Compound & Symmetry & Functional & Volume [Å³/atom] \\
\hline
HfS2Se4TiZr & Cm, #8 & rVV10 & 23.9 \\
Cd2HgSe3 & Cmc21, #36 & PET-OMAD-S (machine-learned potential) & 28.4 \\
SbSeBr & P63mc & PET-OMat-S+D3(BJ) (machine-learned potential) & 29.6 \\
BaSr2MgSi2O8 & P-3m1 & rigid-ion Morse (force field) & 13.6 \\